Calculated properties

Q: What does r2SCAN meta-GGA give for the recoil ejection of SiF3 from the surface of Si0.5Ge0.5(100)-(2×1), with one H on each dimer atom, then modified (H replaced by F: 4.9 per nm²) (kick along the outward normal to the group SiF3 as a whole, which has 1 Si-Ge bond to the surface and whose Si lies 0.89 Å below the highest atom, 1.22 nm² cell at 0 K)?
A: The interatomic distance in the Si–Ge bond to the surface before momentum transfer is 2.35 angstrom, the mean Si-F bond length within the group (before the kick) is 1.58 Å and the total QTAIM charge of the group prior to recoil is -0.02 e.